Simulation summary

crystal & space group & case & functional & remark & defect formation energy [eV] \\
\hline
ordered Sn0.125Si0.375Ge0.5 & #215 & Sn_Si⁰, supercell size: 32 atoms, reference: pure elements & DFT-LDA & doubtful: it includes the strain energy of another functional's geometry & -0.08 \\